DFT results

crystal  system  method  remark  result
the reaction BHCl2* → BCl2* + H* on Ni(111)  -  optB88-vdW//rev-vdW-DF2  not checked against measurements  reaction energy (each species adsorbed separately) -0.13 eV
hexagonal La2O3(0001) surface with a hydroxyl density of 10.0 OH/nm²  reaction O-H* + SiMe3(NMe2) → O-SiMe3* + HNMe2 (SiMe3(NMe2) = (dimethylamino)trimethylsilane), 1.20 nm² surface unit cell  r2SCAN+rVV10  not checked against measurements; the slab has a lower form; the surface has many forms, and lower ones may exist  reaction energy (from the separated reactants to the adsorbed products) -1.79 eV; reaction energy (from the separated reactants to the separated products) -1.12 eV; desorption energy of the gaseous product 0.67 eV
Cu2O(100) with 5.6 bridging OH per nm² (a model of copper's native oxide)  reaction Ru(cymene)(chd) → Ru(cymene)* + chd (with one of the surface's OH pulled off it and onto the Ru in the product's settled form; Ru(cymene)(chd) = (1,3-cyclohexadiene)(p-cymene)ruthenium), 1.43 nm² cell  HSE06-D3(BJ)//r2SCAN+rVV10  not checked against measurements  reaction energy (from the separated reactants to the adsorbed products) 0.28 eV; reaction energy (from the separated reactants to the separated products, with the surface annealed) 1.07 eV
amorphous Al2O3 with 7.2 OH/nm²  reaction HfCpCl3 → Hf(C5H5)Cl2* + Cl* (with one of the surface's OH pulled off it and onto the Hf in the product's settled form; HfCpCl3 = trichloro(cyclopentadienyl)hafnium), 1.11 nm² surface unit cell  r2SCAN+rVV10  not checked against measurements; one patch of a glass that a learned potential made; other bonds change too; the slab has a lower form  reaction energy (from the separated reactants to the adsorbed products, with the surface annealed) -1.46 eV
organosilicate glass (SiCOH) with CH2 as a quarter of its bridges (modelled as Si32C16O48H32)  reaction Si-C + HCl → Si-Cl + H-C of one molecule with one Si-C bond, at one 1.84 Å bond picked as typical, with the attacked Si bonded to 3 O and 1 C, and the leaving C to 2 H and 2 Si at angles of 105°, 106° and 132° to the bond  rev-vdW-DF2 on r2SCAN+rVV10 geometries  the same calculation in r2SCAN+rVV10 missed its lab check on reaction energies; the glass is a bond-switching model  reaction energy (from the free gas and the empty glass, negative if favourable) 0.62 eV
InGaZnO4 with an amorphous structure  reaction Zn-O + HF → Zn-F + H-O of one molecule with one Zn-O bond, lowest-lying among such bonds considered  rev-vdW-DF2 on r2SCAN+rVV10 geometries  the same calculation in r2SCAN+rVV10 missed its lab check on reaction energies; a learned potential made the glass; the search is unsure in glasses with a metal; includes a lasting rearrangement of the glass  reaction energy (from the free gas and the empty glass, negative if favourable) -1.04 eV
elementary step CH2CCH* + * → CHCCH* + H* on Cu(111)  -  rev-vdW-DF2  not checked against measurements  reaction energy (each species adsorbed separately) 0.58 eV
bond scission in SiHF3* yielding SiF3* + H* on hexagonal MoSi2(10-11) terminated by Si atoms  -  RPBE//rev-vdW-DF2  not checked against measurements  reaction energy (each species adsorbed separately) -0.33 eV
CHOH(ads) → COH(ads) + H(ads) on Si-terminated tetragonal WSi2(112)  -  rev-vdW-DF2  not checked against measurements; the surface itself rearranges  reaction energy (each species adsorbed separately) 0.01 eV
CH3NCCH2_ad → CH3NCCH_ad + H_ad on the (010) facet of ScSi terminated by both Sc and Si (axis lengths c < a < b)  -  rev-vdW-DF2  not checked against measurements  reaction energy (each species adsorbed separately) -0.14 eV
reaction Ru(chd)* → Ru* + chd* on Ru/Si-terminated CsCl-type RuSi(110)  chd: 1,3-cyclohexadiene  rev-vdW-DF2  this method puts whole depositions too far uphill  reaction energy (each species adsorbed separately) 1.04 eV
otherwise uncovered germanium (001) surface with 2×1 periodicity  reaction SiH2* → SiH* + H* (decomposition of an adsorbed fragment; the group's H moves to a surface Ge atom that is two bonds from its site) bridging the two atoms of one dimer (Ge and Ge), surface cell area 2.56 nm²  rev-vdW-DF2//r2SCAN+rVV10  not checked against measurements  reaction energy 0.23 eV
C2H4* dissociation to CH2CH* + H* on the (110) face of the γ phase of TiAl, Al-terminated  -  rev-vdW-DF2  not checked against measurements  reaction energy (each species adsorbed separately) -0.73 eV
PF* → F* + P* step on Si-terminated RhSi(011), a MnP-type structure indexed with b < a < c  -  rev-vdW-DF2  not checked against measurements  reaction energy (each species adsorbed separately) -1.16 eV
elementary step SiHCl2* + * → SiHCl* + Cl* on Mo(110)  -  rev-vdW-DF2  not checked against measurements  reaction energy (each species adsorbed separately) -1.09 eV
elementary step CCHCHCHC* + * → CCHCHCC* + H* on Rh(211)  -  RPBE//rev-vdW-DF2  not checked against measurements  reaction energy (each species adsorbed separately) 0.51 eV
clean Ru(0001) surface  reaction MoCl5 → MoCl4* + Cl* at a full inhibitor layer of acetylacetone (enol) (bound by Hacac → C5H7O2* + ½ H2; 2.5 per nm²), less one molecule per cell,, 1.57 nm² surface unit cell  rev-vdW-DF2//r2SCAN+rVV10  not checked against measurements  reaction energy (from the separated reactants to the adsorbed products) -4.65 eV
F-terminated Si(100)-(2×1), one F per dimer atom  etch step (*O)2(*SiF)SiF + F(g) → (*O)(*SiF)SiF2 + *O• (F• breaking the Si-O back bond, from the Si side; O inserted in two of its back bonds), surface unit cell of 1.18 nm²  RPBE//r2SCAN+rVV10  not checked against measurements; other bonds change too  reaction energy (from the separated reactants to the product) -4.16 eV
reaction Rh(Cp)* + H* → Rh* + CpH* on Al/Rh-terminated RhAl(110)  -  rev-vdW-DF2  this method puts whole depositions too far uphill  reaction energy (each species adsorbed separately) 0.78 eV
amorphous Ta2O5 with 4.7 OH/nm²  reaction O-H* + HfCl4 → O-HfCl3* + HCl at a full inhibitor layer of butanethiol (bound by BuSH + OH* → C4H9S* + H2O; 3.1 per nm²), less one molecule per cell,, 1.27 nm² surface unit cell  ωB97M-V//r2SCAN+rVV10  not checked against measurements; one patch of a glass that a learned potential made; the slab has a lower form  reaction energy (from the separated reactants to the adsorbed products) -1.09 eV
amorphous TiO2 with 4.1 OH/nm²  reaction [C4H9S]* + TiCl4 → Cl* + [C4H9S]TiCl3 at a full inhibitor layer of butanethiol (bound by BuSH + OH* → C4H9S* + H2O; 2.7 per nm²), 1.46 nm² surface unit cell  optB88-vdW//r2SCAN+rVV10  not checked against measurements; one patch of a glass that a learned potential made  reaction energy (from the separated reactants to the separated products) 0.44 eV
splitting of CH2CO* into co-products CH2* and CO* on the (211) face of iridium  -  RPBE//rev-vdW-DF2  not checked against measurements  reaction energy (each species adsorbed separately) -1.38 eV
reaction Al(CH3CH(CH2)CH3)(Cp)* → Al(CH3CH(CH2)CH3)* + (Cp)* on Al-terminated θ-CuAl2(001)  -  r2SCAN+rVV10//rev-vdW-DF2  this method puts whole depositions too far uphill; a bond is so stretched that an adsorbate may be little more than its pieces  reaction energy (each species adsorbed separately) -0.20 eV
reaction Ti(N(CH3)2)4* + H* → Ti(N(CH3)2)3* + HN(CH3)2* on Al-terminated Al3Ti(110)  -  rev-vdW-DF2  this method puts whole depositions too far uphill  reaction energy (each species adsorbed separately) -1.19 eV